Calculated properties

Crystal; Space group; Functional; Drude plasma frequency [eV]; rms band velocity at the Fermi level [×10⁵ m/s]; Resistivity–mean free path product (ρλ) [×10⁻¹⁶ Ω m²]; Plasma frequency along the direction where it is lowest [eV]; Maximum plasma frequency [eV]; ρ × λ (best axis) [×10⁻¹⁶ Ω m²]
BaHf₄S₈ (barium hafnium sulfide); R-3m; r²SCAN+rVV10; 2.88; 5.08; 30.8; 0.76; 3.49; 21.1
Sc₅HfN₄ (scandium hafnium nitride); C2/m; DFT (r2SCAN); 2.68; 3.55; 26.1; 1.90; 3.58; 14.8
Sc₂BiSe (scandium bismuth selenide); R3m; DFT (r2SCAN); 2.78; 3.45; 22.3; 1.76; 3.17; 17.6
intermetallic ScCoGa₂; Pnma; DFT (r2SCAN); 3.33; 3.34; 15.6; 1.78; 4.25; 9.08
Sr4CuSn8; Pmm2; DFT (r2SCAN); 4.68; 7.21; 17.7; 1.92; 5.79; 12.3
intermetallic Sr₂Cu₄InSn₃; P-4m2; DFT (r2SCAN); 5.35; 7.84; 13.9; 4.80; 5.61; 12.5
Pd₅In₂Sb (palladium indium antimonide); I4/mmm; DFT (r2SCAN); 5.59; 6.86; 11.4; 4.61; 6.02; 10.2
intermetallic Sc₃Ag₂Al; P4/mmm; DFT (r2SCAN); 3.66; 4.42; 16.8; 2.83; 4.01; 14.3
intermetallic Sr₃Mg₂In₇; R-3m; DFT (r2SCAN); 4.91; 7.79; 17.2; 3.97; 5.32; 15.0
intermetallic LaIr₄In₆; I-42m; DFT (r2SCAN); 2.38; 2.84; 26.4; 2.05; 2.53; 23.3
Ni₈GaSb₂ (nickel gallium antimonide); C2/m; DFT (r2SCAN); 3.74; 3.06; 11.6; 3.45; 4.02; 10.6
intermetallic CaLaPd₂Al₄; Amm2; DFT (r2SCAN); 3.66; 4.39; 17.8; 3.28; 4.23; 14.0